First-principles data

* Sb₄Te₃ in No. 166, S incorporated on the Te sublattice (3-fold site), 1 out of 12: HSE06 substitution energy 0.08 eV
* Pb₄SSe₃ in No. 11, neutral Se vacancy (site 3 of 3), 32-atom simulation cell, with respect to the elemental phases: LDA (remark: doubtful: it includes the strain energy of another functional's geometry) formation energy 2.34 eV
* Co₃Ni₄ in No. 139, Ag incorporated on the Ni sublattice (site 2 of 2), doped with 25% silver: mBEEF electronic density of states near the Fermi level (within about 0.4 eV) 0.866 states/eV per atom, near-EF spin polarization -68.25 %, total magnetic moment per cell 7.585 μ_B, highest spin moment of any atom 1.961 μ_B
* wakefieldite (yttrium orthovanadate), As incorporated on the O sublattice, 1 out of 24: PBEsol cell parameter a 7.197 angstrom, unit-cell parameter c 6.300 angstrom, average distance from the dopant site to its nearest neighbor 2.196 angstrom, relative change in volume per atom 3.369 %
* TaSn₂PtSe₈ in No. 156: rVV10 formation enthalpy -0.38 eV/atom
* RhIn2 in Fm-3m, (111) surface, 3.6 Å film: HSE06 (remark: doubtful: it includes the strain energy of another functional's geometry) surface energy 0.89 J/m2
* Ba₄SrGaAl₅ in No. 187, neutral Al on the Ba site (14-fold site), periodic cell with 44 atoms: HSE06 electronic density of states near the Fermi level (within about 0.4 eV) 0.502 states/eV per atom
* Pd₆InSn in No. 187: PBEsol formation enthalpy -0.49 eV/atom
* TaCo(010) slab in No. 63, film 8.3 angstroms in thickness: r2SCAN+rVV10 surface energy 3.28 J/m2
* Sr₂InSn in No. 225: PBEsol (remark: without LO-TO splitting) ω_max(Γ) 116 1/cm
* Eu₂RuH₆ in No. 225: PBEsol highest spin moment of any atom 6.725 μ_B
* NaMnSi₂O₆ clinopyroxene: HISS computed Eg 4.07 eV
* Zr₃S₂Te₄ in No. 156, Se incorporated on the S sublattice (site 1 of 2), doped with 25% selenium: r2SCAN+D3(BJ) cell parameter a 3.884 angstrom, unit-cell parameter c 19.53 angstrom, average bond length at the dopant site (3 nearest neighbors) 2.683 angstrom, relative change in volume per atom 0.874 %
* ScZrTi₂P₂ in No. 107: HSE06 (remark: doubtful: it includes the strain energy of another functional's geometry) formation enthalpy -1.28 eV/atom
* Sc₄Ag₂InAl in No. 166: r2SCAN cell parameter a 4.882 angstrom, unit-cell parameter c 23.98 angstrom
* SrAg₄Zn in No. 156: r2SCAN electronic density of states near the Fermi level (within about 0.4 eV) 0.381 states/eV per atom
* Cd₃STe₂ in No. 156: HSE06 computed largest spacing between adjacent energy levels near the Fermi level 0.959 eV, computed highest occupied to lowest unoccupied eigenvalue gap 0.959 eV
* Mg2CdY3Cu3 in Amm2: HSE06 computed Eg 0.00 eV
* discandium carbide in No. 164, Ti incorporated on the Sc sublattice, 1 out of 18: r2SCAN-L electronic density of states near the Fermi level (within about 0.4 eV) 0.830 states/eV per atom
* CsHg2GaSe4, (001) film, about 9 Å thick (on the ordered crystal's own axes), with Cu for the outermost Hg: HSE06 (remark: doubtful: a missing or small moment may come from starting with too little spin, or none) computed Eg 0.00 eV
* TaMoS₄ in No. 51, freestanding sheet, 3L: vdW-DF-cx electronic density of states near the Fermi level (within about 0.2 eV) 0.471 states/eV per atom
* Na₄HgP₂(11-20) slab in No. 166, film 9.9 angstroms in thickness: HSE06@PBE computed Eg 1.46 eV
* TiTaGe in No. 157, Zr incorporated on the Ti sublattice, 1 out of 9: BEEF-vdW electronic density of states near the Fermi level (within about 0.4 eV) 0.785 states/eV per atom
* NaRhSe2 in R3m, Cl substituting for Se (site 1 of 2), 7.14% Cl: WC computed largest spacing between adjacent energy levels near the Fermi level 0.436 eV, computed highest occupied to lowest unoccupied eigenvalue gap 0.000 eV
* Mg₅HfAg₄ in No. 123, neutral Mg vacancy (site 2 of 3), 40-atom simulation cell, with respect to the elemental phases: PBEsol formation energy 1.63 eV
* tellurium dioxide in No. 46, N incorporated on the O sublattice (site 2 of 3), 1 out of 32: r2SCAN total magnetic moment per cell 1.004 μ_B, highest spin moment of any atom 0.195 μ_B
* Ta₂WSn in No. 40: HSE06 computed Eg 0.00 eV
* Ba₂In in No. 62: PBEsol atomic volume 41.3 A^3/atom
* LaGaAl in No. 194, Pb incorporated on the Ga sublattice, 1 out of 8: r2SCAN electronic density of states near the Fermi level (within about 0.4 eV) 0.495 states/eV per atom
* Mn₅Ga₆(001) slab in No. 71, film 5.9 angstroms in thickness: HSE06 (remark: doubtful: it includes the strain energy of another functional's geometry) surface energy 0.69 J/m2
* Zr₂Co₃Al(10-10) slab in No. 194, film 13.1 angstroms in thickness: r2SCAN electronic density of states near the Fermi level (within about 0.2 eV) 0.921 states/eV per atom
* YInZnS₃ in No. 63, neutral Zn on the In site, 36-atom simulation cell, with respect to the elemental phases: r2SCAN+rVV10 (remark: doubtful: the cell's symmetry or starting geometry may have kept it from a lower structure) formation energy 1.68 eV